Computed values

[PBE+D3(BJ)] WSSe in P-3m1: volume = 18.6 Å³/atom
[DFT (PBEsol)] Zn3S2Se in Imm2, (010)-oriented surface, film 5.8 angstroms in thickness: electron affinity = 3.74 eV
[PBE+rVV10L] NaCl, (110) film, ca. 8 Å thick: electron affinity = 2.13 eV
[DFT (PBEsol)] TiZr2HfO8 in I-42m, neutral zirconium vacancy, 24-atom simulation cell (remark: doubtful: the cell isn't fully relaxed): total magnetization of the cell = 0.336 μ_B, maximum local spin moment = 0.072 μ_B